First-principles data

Si(OH)₂ + H₃Si–SiH₃ insertion reaction | r²SCAN (PySCF) | insertion barrier 90.90 kJ/mol | reaction energy -116.11 kJ/mol | singlet-triplet gap of the attacker 236.98 kJ/mol
AlBr + H₃C–SiH₃ insertion reaction | CCSD(T) (Psi4, basis: jun-cc-pV(T+d)Z) | insertion barrier 181.05 kJ/mol | reaction energy -64.73 kJ/mol | singlet-triplet gap of the attacker 274.21 kJ/mol
C(OH)(CH₃) + H₃C–SiH₂CH₃ insertion reaction | OrbMol (a learned potential, on PBE0 structures) | insertion barrier 32.12 kJ/mol | reaction energy -223.92 kJ/mol | singlet-triplet gap of the attacker 135.38 kJ/mol
BF + H₃Si–GeH₃ insertion reaction | CCSD(T) at the basis limit | insertion barrier 108.35 kJ/mol | reaction energy -133.38 kJ/mol | singlet-triplet gap of the attacker 352.78 kJ/mol